Computed values

With LAK on r2SCAN geometries, we obtain for an O atom (bonded to 2 In and 1 Zn at 2.00 to 2.09 Å) in InGaZnO4 (amorphous, low density, 4.75 g/cm³) (defect-free, quenched sample 6) (remark: such values missed their lab check; a learned potential made the glass) a quadrupole coupling C_Q of ¹⁷O of 4.38 MHz. With HSE06 on r2SCAN geometries, we obtain for an O atom (bonded to 3 Ga; 3.37 Å from the defect) at an O vacancy holding two H (charge 0; as two H on metals; the missing O was bonded to 2 Ga and 2 Zn; nearest metals Zn at 1.8 Å, Ga at 2.0 Å, Ga at 2.1 Å, Zn at 2.3 Å and Ga at 3.3 Å) in non-crystalline Ga-Zn oxide of metal composition Ga:Zn = 5:1 (remark: such values missed their lab check; a learned potential made the glass) a quadrupole coupling C_Q of ¹⁷O of 5.91 MHz. Calculations on an O atom (bonded to 3 In and 1 Ga; 2.64 Å from the defect) at interstitial H (charge -1; as a hydroxyl; nearest metals Zn at 2.3 Å, Ga at 2.5 Å, In at 2.5 Å, Zn at 2.7 Å and Ga at 2.8 Å) in amorphous In-Ga-Zn oxide (In:Ga:Zn = 4:1:1) with LAK on r2SCAN geometries (remark: such values missed their lab check; a learned potential made the glass; it may ionize in a larger cell; metals trap two of the electrons, and in HSE06 such forms are almost never as stable as charge +1) yield a quadrupole coupling C_Q of ¹⁷O of -2.66 MHz. Calculations on an O atom (bonded to 1 Ga and 2 Zn at 1.81 to 2.05 Å) in non-crystalline In–Ga–Zn oxide with [In]:[Ga]:[Zn] = 1:1:2 (defect-free, quenched sample 3) with HSE06 on r2SCAN geometries (remark: such values missed their lab check; a learned potential made the glass) yield a quadrupole coupling C_Q of ¹⁷O of -3.49 MHz.